According to DFT-r2SCAN, Br_i migration in ZrN (zirconium(III) nitride) (space group #225) (stable configuration: substitutional Br plus the N it ejects, evaluated at the highest-energy saddle for three-dimensional diffusion, 4 N and 4 Zr around Br, host N shifted out of lattice positions) has a ħω of Br (softer of two modes perpendicular to the path, fixed host) of 42 meV and a higher vibrational energy ħω of Br perpendicular to the migration path (host atoms fixed) of 42 meV.